* antiperovskite Ti<sub>3</sub>AlN: r2SCAN meta-GGA ratio of the second-largest to the largest principal plasma energy 1, α<sub>sol</sub> (flat surface) 48 %, daylight transmittance at a film thickness of 10 nm 17 %, plasmonic FOM (−Re ε/Im ε) at 633 nm 0.00, reflectance (633 nm) 47 %, ΔR between polarizations at 633 nm 0 points
* PbHgS (Cmme): r²SCAN+rVV10 ratio of the second-largest to the largest principal plasma energy 0.84, α<sub>sol</sub> (flat surface) 58 %, daylight transmittance at a film thickness of 10 nm 32 %, plasmonic FOM (−Re ε/Im ε) at 633 nm 0.00, reflectance (633 nm) 42 %, ΔR between polarizations at 633 nm 18 points